Relaxed structures from a DFT study of S on P's site at the P core of the Lomer edge dislocation in GaP (F-43m)

They can include metastable forms and reference structures, such as a clean host or a free molecule. Learned potentials proposed many of the starting structures, and made any amorphous part.

The defect in the dipole's cell (Ga280P279S, charge +1), relaxed in r2SCAN:
560
Lattice="19.1433 -19.3605 -1.9294 19.1434 19.3605 1.9258 0 0 15.4207" pbc="T T T"
Ga 19.169 -17.302 -0.002
P 17.365 -15.868 -0.002
P 21.183 -15.92 -0.002
Ga 19.653 -11.773 -0.002
Ga 23.491 -11.808 -0.003
Ga 15.907 -11.669 -0.002
Ga 12.145 -11.506 -0.002
P 25.492 -10.458 -0.002
P 21.592 -10.388 -0.002
P 10.206 -10.255 -0.001
P 14.076 -10.26 -0.002
P 17.82 -10.335 -0.002
Ga 8.294 -6.413 -0.001
Ga 12.116 -6.414 -0.001
Ga 15.867 -6.31 -0.002
Ga 19.588 -6.214 -0.008
Ga 23.444 -6.221 -0.008
Ga 27.408 -6.146 0.002
Ga 31.338 -6.136 -0.002
P 10.206 -5.159 -0.001
P 6.459 -5.023 -0.001
P 13.953 -5.023 -0.001
P 17.654 -4.836 -0.001
P 21.477 -4.809 -0.004
P 25.361 -4.791 0.023
P 33.353 -4.774 -0.002
P 29.363 -4.661 0.001
Ga 8.993 -1.189 -0.001
Ga 11.414 -1.189 -0.001
Ga 5.323 -0.791 0
Ga 15.078 -0.79 0
Ga 1.469 -0.715 0
Ga 18.919 -0.711 0.01
Ga 35.874 -0.671 -0.003
Ga 26.785 -0.575 0.009
Ga 31.926 -0.575 0
Ga 22.791 -0.61 0.063
P 18.788 -18.648 1.926
Ga 21.395 -14.554 1.925
Ga 17.582 -14.508 1.926
P 23.405 -13.201 1.925
P 19.542 -13.139 1.926
P 15.836 -12.994 1.926
Ga 10.205 -8.965 1.927
Ga 14.066 -8.967 1.926
Ga 17.823 -8.992 1.923
Ga 21.594 -8.999 1.924
Ga 25.484 -9.028 1.924
P 8.272 -7.704 1.927
P 12.139 -7.705 1.926
P 15.946 -7.624 1.926
P 19.692 -7.581 1.921
P 23.528 -7.61 1.926
P 27.421 -7.568 1.931
Ga 10.204 -3.88 1.927
Ga 6.576 -3.715 1.927
Ga 13.831 -3.717 1.927
Ga 17.452 -3.483 1.929
Ga 21.265 -3.449 1.935
Ga 25.234 -3.362 1.934
Ga 33.487 -3.375 1.926
Ga 29.371 -3.227 1.928
P 8.449 -2.427 1.926
P 11.96 -2.427 1.927
P 4.917 -2.128 1.927
P 15.489 -2.126 1.927
P 19.272 -2.062 1.93
P 23.133 -2.039 1.92
P 35.56 -2.033 1.925
P 27.158 -1.927 1.929
P 31.556 -1.929 1.926
Ga 7.855 1.831 1.927
Ga 12.549 1.833 1.927
Ga 3.884 2.012 1.927
Ga 16.52 2.016 1.929
Ga 20.379 2.071 1.939
Ga 24.165 2.119 1.928
Ga 34.527 2.119 1.924
Ga 27.701 2.574 1.927
Ga 31 2.574 1.925
P 10.206 2.984 1.927
P 5.987 3.331 1.927
P 14.421 3.33 1.927
P 18.366 3.442 1.927
P 22.189 3.493 1.925
P 25.754 3.764 1.92
P 32.943 3.77 1.924
P 29.35 4.119 1.924
Ga 8.27 7.412 1.927
Ga 12.15 7.412 1.927
Ga 16.067 7.554 1.927
Ga 19.902 7.591 1.927
Ga 23.65 7.693 1.926
Ga 27.411 7.854 1.925
P 10.209 8.879 1.928
P 14.068 8.901 1.927
P 17.966 8.971 1.926
P 21.738 9.024 1.925
P 25.481 9.1 1.925
Ga 16.116 13.148 1.927
Ga 19.969 13.138 1.926
Ga 23.687 13.051 1.925
P 18.092 14.532 1.926
P 21.901 14.52 1.926
Ga 19.169 -17.302 3.853
P 17.365 -15.868 3.853
P 21.183 -15.919 3.853
Ga 19.654 -11.771 3.853
Ga 23.491 -11.805 3.852
Ga 15.908 -11.668 3.852
Ga 12.145 -11.506 3.854
P 25.491 -10.455 3.853
P 21.591 -10.386 3.852
P 10.204 -10.258 3.854
P 14.076 -10.26 3.853
P 17.821 -10.333 3.851
Ga 8.293 -6.414 3.854
Ga 12.115 -6.414 3.854
Ga 15.865 -6.31 3.854
Ga 19.584 -6.22 3.854
Ga 23.446 -6.206 3.853
Ga 27.384 -6.124 3.854
Ga 31.33 -6.129 3.853
P 10.205 -5.159 3.854
P 6.458 -5.023 3.854
P 13.951 -5.024 3.854
P 17.651 -4.839 3.854
P 21.463 -4.825 3.855
P 25.352 -4.768 3.853
P 33.35 -4.773 3.853
P 29.355 -4.657 3.854
Ga 8.993 -1.188 3.854
Ga 11.414 -1.189 3.855
Ga 5.322 -0.791 3.855
Ga 15.08 -0.789 3.855
Ga 1.469 -0.715 3.855
Ga 18.932 -0.709 3.858
Ga 22.82 -0.659 3.857
Ga 35.874 -0.67 3.852
Ga 26.783 -0.571 3.857
Ga 31.925 -0.574 3.854
P 7.423 0.516 3.854
P 12.983 0.517 3.854
P 3.518 0.666 3.855
P 16.887 0.667 3.854
P 20.761 0.714 3.855
P 24.653 0.784 3.852
P 34.046 0.785 3.852
P 28.232 1.294 3.853
P 30.472 1.293 3.853
Ga 10.207 4.45 3.854
Ga 6.149 4.713 3.854
Ga 14.262 4.714 3.855
Ga 18.159 4.811 3.855
Ga 21.973 4.857 3.855
Ga 25.656 5.089 3.851
Ga 33.042 5.093 3.852
Ga 29.351 5.367 3.852
P 8.246 5.969 3.855
P 12.166 5.969 3.855
P 16.15 6.158 3.854
P 20.013 6.221 3.853
P 23.721 6.364 3.852
P 27.415 6.567 3.851
P 31.283 6.572 3.851
Ga 10.215 10.321 3.856
Ga 14.08 10.332 3.855
Ga 17.963 10.361 3.854
Ga 21.736 10.364 3.853
Ga 25.49 10.393 3.853
P 16.031 11.746 3.854
P 23.611 11.735 3.853
P 12.145 11.793 3.856
P 19.869 11.769 3.854
Ga 18.276 15.907 3.854
Ga 22.093 15.877 3.853
P 20.274 17.296 3.853
P 18.788 -18.648 5.781
Ga 21.395 -14.553 5.78
Ga 17.582 -14.507 5.781
P 23.404 -13.2 5.78
P 19.542 -13.138 5.781
P 15.837 -12.992 5.781
Ga 10.205 -8.965 5.781
Ga 14.065 -8.968 5.781
Ga 17.82 -8.996 5.781
Ga 21.595 -8.997 5.78
Ga 25.484 -9.024 5.78
P 8.272 -7.704 5.782
P 12.138 -7.705 5.781
P 15.944 -7.625 5.781
P 19.687 -7.588 5.781
P 23.528 -7.61 5.78
P 27.417 -7.561 5.78
Ga 10.204 -3.88 5.782
Ga 6.575 -3.715 5.782
Ga 13.831 -3.716 5.781
Ga 17.454 -3.481 5.781
Ga 21.275 -3.447 5.78
Ga 25.222 -3.367 5.78
Ga 33.485 -3.374 5.78
Ga 29.361 -3.222 5.78
P 8.449 -2.427 5.782
P 11.96 -2.427 5.782
P 4.917 -2.128 5.782
P 15.489 -2.127 5.781
P 19.276 -2.063 5.781
P 23.137 -2.032 5.78
P 35.559 -2.033 5.779
P 27.152 -1.927 5.78
P 31.554 -1.929 5.78
Ga 7.855 1.831 5.782
Ga 12.55 1.833 5.782
Ga 3.884 2.012 5.783
Ga 16.521 2.016 5.781
Ga 20.382 2.066 5.781
Ga 24.17 2.122 5.781
Ga 34.528 2.12 5.779
Ga 27.701 2.576 5.78
Ga 31.002 2.575 5.78
P 10.205 2.985 5.782
P 5.987 3.331 5.782
P 14.421 3.33 5.782
P 18.368 3.441 5.781
P 22.189 3.492 5.781
P 25.756 3.768 5.78
P 32.945 3.771 5.78
P 29.351 4.12 5.78
Ga 8.268 7.414 5.782
Ga 12.148 7.413 5.782
Ga 16.066 7.555 5.782
Ga 19.903 7.59 5.781
Ga 23.65 7.691 5.78
Ga 27.41 7.85 5.78
P 10.208 8.881 5.783
P 14.067 8.902 5.782
P 17.966 8.971 5.781
P 21.738 9.023 5.78
P 25.481 9.098 5.78
Ga 16.113 13.15 5.782
Ga 19.968 13.138 5.781
Ga 23.687 13.051 5.78
P 18.091 14.532 5.781
P 21.901 14.52 5.781
Ga 19.169 -17.302 7.708
P 17.365 -15.868 7.708
P 21.183 -15.92 7.708
Ga 19.654 -11.771 7.709
Ga 23.491 -11.805 7.708
Ga 15.908 -11.668 7.71
Ga 12.145 -11.506 7.709
P 25.491 -10.455 7.707
P 21.592 -10.386 7.708
P 10.206 -10.255 7.709
P 14.077 -10.26 7.709
P 17.821 -10.332 7.711
Ga 8.293 -6.414 7.709
Ga 12.115 -6.415 7.708
Ga 15.865 -6.31 7.708
Ga 19.584 -6.22 7.707
Ga 23.446 -6.206 7.707
Ga 27.384 -6.124 7.706
Ga 31.33 -6.13 7.707
P 10.205 -5.159 7.709
P 6.458 -5.023 7.709
P 13.951 -5.024 7.709
P 17.651 -4.839 7.707
P 21.463 -4.825 7.706
P 25.352 -4.768 7.707
P 33.35 -4.773 7.707
P 29.355 -4.657 7.706
Ga 8.993 -1.189 7.709
Ga 11.413 -1.189 7.709
Ga 5.322 -0.791 7.71
Ga 15.08 -0.789 7.707
Ga 1.469 -0.715 7.71
Ga 18.932 -0.709 7.704
Ga 22.82 -0.659 7.704
Ga 35.874 -0.67 7.706
Ga 26.783 -0.571 7.703
Ga 31.925 -0.574 7.706
P 7.423 0.516 7.71
P 12.983 0.516 7.709
P 3.518 0.666 7.71
P 16.887 0.667 7.707
P 20.761 0.714 7.706
P 24.653 0.784 7.709
P 34.047 0.785 7.706
P 28.232 1.294 7.707
P 30.472 1.293 7.707
Ga 10.206 4.45 7.709
Ga 6.149 4.714 7.71
Ga 14.262 4.714 7.708
Ga 18.159 4.811 7.707
Ga 21.973 4.857 7.707
Ga 25.656 5.09 7.709
Ga 33.043 5.095 7.707
Ga 29.351 5.367 7.708
P 8.246 5.97 7.709
P 12.166 5.969 7.709
P 16.15 6.158 7.709
P 20.013 6.221 7.709
P 23.721 6.365 7.709
P 27.415 6.567 7.709
P 31.284 6.572 7.708
Ga 10.21 10.326 7.709
Ga 14.078 10.333 7.709
Ga 17.962 10.361 7.709
Ga 21.736 10.364 7.708
Ga 25.49 10.393 7.707
P 16.03 11.746 7.709
P 23.611 11.735 7.708
P 12.143 11.795 7.709
P 19.869 11.769 7.708
Ga 18.275 15.907 7.709
Ga 22.093 15.877 7.708
P 20.274 17.296 7.708
P 18.787 -18.648 9.636
Ga 21.395 -14.554 9.636
Ga 17.582 -14.508 9.636
P 23.405 -13.201 9.635
P 19.542 -13.139 9.635
P 15.836 -12.994 9.637
Ga 10.206 -8.964 9.637
Ga 14.066 -8.967 9.637
Ga 17.823 -8.992 9.639
Ga 21.594 -8.999 9.636
Ga 25.485 -9.028 9.636
P 8.272 -7.704 9.637
P 12.14 -7.704 9.637
P 15.946 -7.624 9.637
P 19.692 -7.581 9.64
P 23.528 -7.61 9.635
P 27.421 -7.568 9.629
Ga 10.204 -3.88 9.637
Ga 6.576 -3.716 9.637
Ga 13.831 -3.717 9.636
Ga 17.452 -3.483 9.633
Ga 21.265 -3.449 9.625
Ga 25.234 -3.362 9.625
Ga 33.487 -3.376 9.634
Ga 29.371 -3.227 9.632
P 8.449 -2.427 9.637
P 11.96 -2.427 9.637
P 4.917 -2.128 9.637
P 15.489 -2.126 9.635
P 19.272 -2.062 9.632
P 23.133 -2.039 9.64
P 35.56 -2.034 9.634
P 27.158 -1.927 9.631
P 31.556 -1.929 9.634
Ga 7.855 1.831 9.637
Ga 12.549 1.833 9.636
Ga 3.884 2.012 9.637
Ga 16.52 2.016 9.633
Ga 20.379 2.071 9.622
Ga 24.165 2.119 9.633
Ga 34.528 2.119 9.634
Ga 27.701 2.574 9.633
Ga 31.001 2.574 9.635
P 10.205 2.984 9.637
P 5.987 3.331 9.637
P 14.421 3.33 9.636
P 18.366 3.442 9.635
P 22.189 3.493 9.636
P 25.754 3.764 9.64
P 32.943 3.771 9.635
P 29.35 4.12 9.636
Ga 8.268 7.414 9.637
Ga 12.148 7.413 9.636
Ga 16.066 7.555 9.636
Ga 19.902 7.591 9.635
Ga 23.65 7.693 9.635
Ga 27.411 7.854 9.635
P 10.208 8.881 9.635
P 14.067 8.902 9.636
P 17.965 8.971 9.636
P 21.738 9.024 9.635
P 25.481 9.1 9.635
Ga 16.113 13.15 9.636
Ga 19.968 13.138 9.636
Ga 23.687 13.051 9.635
P 18.091 14.532 9.636
P 21.901 14.52 9.636
P 25.361 -4.791 11.536
Ga 22.791 -0.61 11.497
Ga 19.169 -17.302 11.564
P 17.364 -15.869 11.563
P 21.183 -15.92 11.563
Ga 19.653 -11.773 11.563
Ga 23.491 -11.808 11.563
Ga 15.907 -11.669 11.564
Ga 12.145 -11.506 11.564
P 25.492 -10.458 11.562
P 21.592 -10.388 11.562
P 10.206 -10.255 11.564
P 14.077 -10.26 11.564
P 17.82 -10.335 11.564
Ga 8.294 -6.413 11.565
Ga 12.117 -6.414 11.564
Ga 15.867 -6.31 11.564
Ga 19.588 -6.214 11.569
Ga 23.444 -6.221 11.568
Ga 27.408 -6.146 11.558
Ga 31.338 -6.136 11.561
P 10.206 -5.159 11.564
P 6.459 -5.023 11.565
P 13.953 -5.023 11.564
P 17.654 -4.836 11.563
P 21.477 -4.809 11.564
P 33.353 -4.774 11.562
P 29.363 -4.661 11.559
Ga 8.993 -1.189 11.564
Ga 11.414 -1.189 11.564
Ga 5.322 -0.791 11.565
Ga 15.078 -0.79 11.562
Ga 1.469 -0.715 11.565
Ga 18.919 -0.711 11.551
Ga 35.874 -0.671 11.561
Ga 26.785 -0.575 11.551
Ga 31.926 -0.575 11.559
P 7.423 0.516 11.565
P 12.983 0.516 11.564
P 3.518 0.666 11.565
P 16.883 0.669 11.562
P 20.741 0.723 11.564
P 24.648 0.778 11.578
P 34.046 0.784 11.561
P 28.229 1.294 11.564
P 30.47 1.29 11.563
Ga 10.207 4.449 11.564
Ga 6.149 4.713 11.565
Ga 14.262 4.714 11.564
Ga 18.158 4.812 11.562
Ga 21.972 4.86 11.561
Ga 25.658 5.095 11.562
Ga 33.042 5.093 11.563
Ga 29.351 5.368 11.563
P 8.247 5.969 11.564
P 12.167 5.968 11.564
P 16.15 6.158 11.564
P 20.012 6.222 11.563
P 23.721 6.367 11.563
P 27.417 6.571 11.563
P 31.283 6.572 11.563
Ga 10.215 10.321 11.563
Ga 14.08 10.332 11.564
Ga 17.963 10.361 11.564
Ga 21.736 10.365 11.563
Ga 25.49 10.394 11.563
P 16.03 11.746 11.564
P 23.611 11.736 11.563
P 12.145 11.793 11.563
P 19.869 11.769 11.563
Ga 18.276 15.907 11.564
Ga 22.093 15.877 11.563
P 20.274 17.295 11.563
P 18.787 -18.648 13.491
Ga 21.395 -14.554 13.491
Ga 17.582 -14.508 13.491
P 23.405 -13.202 13.49
P 19.542 -13.14 13.491
P 15.836 -12.994 13.491
Ga 10.206 -8.964 13.492
Ga 14.065 -8.967 13.492
Ga 17.82 -8.995 13.491
Ga 21.592 -9.004 13.491
Ga 25.489 -9.034 13.49
P 8.273 -7.704 13.492
P 12.14 -7.704 13.492
P 15.946 -7.624 13.492
P 19.69 -7.586 13.491
P 23.53 -7.619 13.49
P 27.424 -7.57 13.49
Ga 10.206 -3.88 13.492
Ga 6.577 -3.716 13.492
Ga 13.834 -3.717 13.492
Ga 17.453 -3.486 13.491
Ga 21.223 -3.46 13.49
Ga 25.41 -3.49 13.49
Ga 33.492 -3.378 13.49
Ga 29.402 -3.241 13.49
P 8.45 -2.427 13.492
P 11.963 -2.426 13.492
P 4.918 -2.128 13.493
P 15.493 -2.125 13.491
P 19.271 -2.047 13.491
S 23.124 -2.009 13.49
P 35.561 -2.033 13.49
P 27.178 -1.912 13.49
P 31.563 -1.928 13.49
Ga 7.855 1.83 13.492
Ga 12.549 1.832 13.492
Ga 3.884 2.012 13.493
Ga 16.52 2.015 13.491
Ga 20.376 2.079 13.491
Ga 24.163 2.135 13.491
Ga 34.527 2.119 13.489
Ga 27.7 2.576 13.49
Ga 31 2.573 13.49
P 10.206 2.984 13.492
P 5.987 3.331 13.492
P 14.421 3.33 13.492
P 18.364 3.444 13.491
P 22.186 3.499 13.491
P 25.757 3.771 13.49
P 32.942 3.769 13.49
P 29.35 4.12 13.49
Ga 8.27 7.411 13.492
Ga 12.15 7.412 13.492
Ga 16.067 7.554 13.492
Ga 19.902 7.591 13.491
Ga 23.65 7.693 13.491
Ga 27.411 7.855 13.49
P 10.21 8.879 13.491
P 14.068 8.901 13.491
P 17.966 8.971 13.492
P 21.738 9.024 13.491
P 25.481 9.1 13.491
Ga 16.116 13.149 13.492
Ga 19.969 13.138 13.491
Ga 23.687 13.051 13.491
P 18.092 14.532 13.491
P 21.901 14.52 13.491
P 7.423 0.516 15.42
P 12.983 0.517 15.42
P 3.518 0.666 15.421
P 16.883 0.669 15.42
P 20.741 0.723 15.418
P 24.648 0.778 15.404
P 34.046 0.784 15.417
P 28.229 1.294 15.417
P 30.47 1.29 15.418
Ga 10.207 4.449 15.42
Ga 6.15 4.713 15.42
Ga 14.262 4.713 15.42
Ga 18.158 4.812 15.421
Ga 21.972 4.86 15.422
Ga 25.658 5.095 15.418
Ga 33.042 5.093 15.417
Ga 29.351 5.368 15.418
P 8.247 5.968 15.42
P 12.167 5.968 15.419
P 16.15 6.158 15.42
P 20.013 6.222 15.419
P 23.721 6.367 15.418
P 27.417 6.571 15.418
P 31.283 6.572 15.417
Ga 10.218 10.318 15.42
Ga 14.081 10.331 15.42
Ga 17.964 10.361 15.419
Ga 21.736 10.365 15.419
Ga 25.49 10.394 15.418
P 16.031 11.745 15.419
P 23.611 11.736 15.418
P 12.147 11.792 15.42
P 19.869 11.769 15.419
Ga 18.277 15.907 15.419
Ga 22.094 15.877 15.419
P 20.275 17.296 15.419
